Calculated properties

| compound | space group | theory | net magnetic moment μ [μB per atom] |
|---|---|---|---|
| LuNpS₂ | R3̄m | r²SCAN | 1.14 |
| N₂TiZn | P4̄m2 | r²SCAN | 0.00 |
| Al₃Nb₂Ti | P4/mmm | r²SCAN | 0.00 |
| Cs₃HgInS₃Te | P2₁/c | r²SCAN | 0.00 |